First-principles data

Calculations on adsorbed Zn cluster of size n = 6 on W(110) (lowest-energy structure found, unreacted with the surface) with RPBE (remark: the same calculation in r2SCAN+rVV10 missed its lab check; a larger cell may hold a lower, longer shape) yield an average adatom–adatom binding energy per atom of the cluster, isolated-adatom reference (positive = attractive) of 0.16 eV, a binding energy of one atom to the rest of the adsorbed cluster, relative to an isolated adatom (positive if bound) of 0.28 eV, a formation energy per atom relative to the bulk metal of -0.55 eV, an Eb/n relative to isolated gas-phase atoms (positive = bound) of 1.29 eV, an energy to split into supported clusters of 4 and 2 atoms of 0.44 eV and an energy to split into supported clusters of 3 and 3 atoms of 0.46 eV.
Calculations on the gas-phase ion-pair formation e⁻ + CuI2 → CuI⁺ + I⁻ + e⁻ with CCSD(T)//ωB97X-D3(BJ) (remark: not checked against measurements) yield a thermochemical threshold at 0 K of 7.35 eV.
Calculations on the gas-phase EI fragmentation pathway BF2Br + e⁻ → BF2 + Br⁺ + 2e⁻ with B2GP-PLYP-D3(BJ)//ωB97X-D3(BJ) (remark: not checked against measurements) yield a thermochemical threshold at 0 K of 15.99 eV.
With r²SCAN, we obtain for an O atom (bonded to 2 In and 2 Ga at 1.87 to 2.38 Å) in amorphous InGaO_x (In/Ga = 1/2) (non-defective cell, melt-quench realization 2) (remark: such values missed their lab check; a learned potential made the glass) a ¹⁷O quadrupolar coupling constant C_Q of 2.83 MHz and a η (EFG) of 0.64.
Calculations on an O atom (in ClMoO2; bonded to Mo) of the adsorbed product of the step MoO2Cl2 → MoO2Cl* + Cl* on bare wurtzite ZnO(10-10) (coverage 0.75 per nm²) with HSE06 ΔSCF on r2SCAN+rVV10 geometries (remark: not checked against measurements; the product may have lower forms; less sure, as electrons probably drifted into a level that the hole pulls down) yield an O 1s core-level shift (CLS) from the line of O bound to Mo in gas-phase MoO2Cl2 of -1.76 eV.
Calculations on AlHI2(ads) → AlHI(ads) + I(ads) on Al-terminated Al3Ti(110) with r2SCAN+rVV10//rev-vdW-DF2 (remark: the same calculation in rev-vdW-DF2 missed its lab check) yield an activation barrier relative to the adsorbed reactant of 0.28 eV and a transition-state level on the energy profile, with the gas-phase reactant as zero of -2.21 eV.
With GGA-PBEsol, we obtain for ZrO2:Ti (Pca2₁, Ti on 6.25% of cation sites) (one Zr30Ti2O64 quasi-random supercell as a single-domain (001) film, equibiaxial strain of -1%, Voigt axes set with 1 on the long axis and 3 on the polarization vector counted from the fluorite structure) (remark: not checked against measurements) an elastic constant C44 of 81 GPa, an elastic constant C55 of 85 GPa and an elastic constant C66 of 127 GPa.
With HSE06-D3(BJ)//r2SCAN+rVV10, we obtain for the reaction C2H2(g) → C2H2* (addition to dangling bonds; one C atom bonds to each site) at the two atoms of one dimer (bare Si and bare Si) on otherwise H-covered 3C-SiC(001)-2×1 (periodic surface cell, 1.52 nm²) (remark: not checked against measurements) a reaction energy from separated reactants to product of -3.87 eV.
Calculations on the band of the antisymmetric deformation of CH3 bonded to three Ru (the higher in wavenumber of 2 such; one mode per cell) at the reacting site before the step Me* + H* → CH4 (earlier: CH4 dissociates at a bond to H) on bare Ru(0001) (1.0 nm² cell) with GGA-PBEsol (remark: not checked against measurements) yield an out-of-plane IR intensity per cell of 0.0 km/mol.
With r²SCAN, we obtain for a zinc–boron defect pair (Zn(Ga)–B(Ga)) in GaN (charge -1, C1 symmetry, local vibrational mode: the 4th highest of 8, mostly of atoms other than the defect's B, in a phonon gap) (remark: its lab check passed, but had no case like this) a ¹¹B→¹⁰B isotope shift of the harmonic frequency for the defect's B atom of 0.5 1/cm.
Calculations on a phosphorus dopant on a silicon site (P(Si)) in beta-Si3N4 (total magnetic moment 0 μB for q = -1 and 1 μB for q = -2) with HSE (remark: it has rearranged away from the named sites; one charge is never the lowest (negative U); such energies were too low in their lab check) yield a vertical defect-to-conduction-band transition energy, initial charge -2 of 2.60 eV and a vertical PL energy, valence band hole captured by the defect at q = -2 of 3.16 eV.
With one-shot HSE06 on r2SCAN+rVV10 orbitals and geometries, we obtain for a free-standing (10-10) film of 6 cation layers cut from wurtzite (P63mc) AlN (at +2% biaxial strain, bare) (remark: not checked against measurements) an E_surf (mean of both faces, relative to the equally strained crystal) of 2.06 J/m², an energy relative to the bulk wurtzite (P63mc) phase without strain of 365.5 meV per cation and an energy of the equally strained crystal that it was cut from relative to the bulk wurtzite (P63mc) phase without strain of 20.9 meV per cation.
Calculations on cubic Laves phase Al2La (cell and coordinates from the r²SCAN meta-GGA) with GGA-PBEsol yield a ρ₀λ product (constant mean free path approximation) of 15.8 ×10⁻¹⁶ Ω m².
Calculations on a rhodium dopant on a gallium site (Rh(Ga)) in monoclinic Ga2O3 (minimum-energy configuration at every charge state) with r²SCAN (remark: not checked against measurements) yield a V_rel (q = 0) of 2.5 Å^3, a dE_f/dε for biaxial strain in the (001) plane, tension positive, q = 0 of -48 meV/% and a dE_f/dε (uniaxial stress ∥ [100], tensile ε > 0, q = 0) of -7 meV/%.
Calculations on a Si atom (bonded to 4 Si at 2.35 to 2.37 Å; 2.6 Å from the defect's centre; 8.7 Å into the Si from the interface) at interstitial H (charge -1; 8.8 Å into the Si from the interface) in a stack of SiO2 on Si(001) under 1.5% biaxial tension with r2SCAN ΔSCF on HSE06 geometries (remark: atoms' shifts narrowly missed their lab check; one small model of the interface; the frozen core made Si's shifts 12% too large in test molecules) yield a defect-induced shift in the Si 2p binding energy of the same atom of -0.63 eV.
With r²SCAN, we obtain for an O atom (bonded to 3 In and 1 Zn; 2.96 Å from the defect) at an O vacancy (charge +2; the missing O was bonded to 2 In and 1 Zn; nearest metals In at 2.6 Å, In at 2.6 Å, Zn at 2.9 Å, Ga at 3.1 Å and In at 3.5 Å) in amorphous In-Ga-Zn-O (In:Ga:Zn = 3:1:1) (remark: such values missed their lab check; a learned potential made the glass; includes a lasting rearrangement of the glass) a ¹⁷O quadrupolar coupling constant C_Q of -3.04 MHz and a η (EFG) of 0.89.